MgO (space group Fm-3m), Ti-on-Mg substitution complexed with a F-on-O substitution; r2SCAN; E(3+/2+) - E_VBM: 2.06 eV; E(2+/+) - E_VBM: 3.52 eV; E(+/0) - E_VBM: 5.31 eV
Sn3O4 (space group P42/mbc), O vacancy, 8g (0.33, 0.83, 0.25); r²SCAN with HSE06 band edges; E(-/2-) - E_VBM: 2.26 eV; E_CBM - E(-/2-): 0.10 eV